Calculated properties

At the r²SCAN level, Rh in dilute solid solution in WMo [Cmmm] shows a heat of solution of Rh of 0.75 eV, a heat of solution of Rh at saturation of 1.15 eV, a change of volume by one atom of Rh of -1.6 Å³ and a binding energy of Rh with a vacancy of 0.50 eV.